DFT results

| formula | case | functional | remark | ¹⁷O quadrupole coupling constant (C_Q) [MHz] |
|---|---|---|---|---|
| non-crystalline InGaZnO₄ | O atom (bonded to 2 In, 1 Ga and 1 Zn; 3.06 Å from the defect) at an O vacancy (charge +2; the missing O was bonded to 1 In, 1 Ga and 1 Zn; nearest metals In at 2.2 Å, Ga at 2.4 Å, Zn at 2.7 Å, Zn at 2.8 Å and In at 3.2 Å) | LAK on r2SCAN geometries | such values missed their lab check; a learned potential made the glass | 3.06 |